DFT results

Calculations on EtSH adsorbed on amorphous SiO2 with 4.1 Si-CH3 per nm² (coverage 0.69 per nm², intact) with r2SCAN+rVV10 (remark: one small patch, and a learned potential made the glass) yield a shortest nonbonded S···H distance between adsorbate S and surface H of 2.85 Å.